Simulation summary

GeSi3O8 (Cmmm), -0.75% [010] uniaxial strain by DFT (PBE) -> calculated band gap 3.62 eV
Cs3Rb3CoO4 (P63mc) by PBE+U -> formation energy -1.16 eV per atom
InAl2N3 (Cc), +1.5% biaxial strain in the (010) plane by PBE0@PBE -> calculated smallest direct gap 3.785 eV
AgCoO2 (R-3m), +1.5% [0001] uniaxial strain, lateral dimensions fixed by CHGNet 0.3.0+D3(BJ) (machine-learned potential) -> energy relative to the unstrained cell 2.512 meV/atom, uniaxial stress, positive in tension 4.093 GPa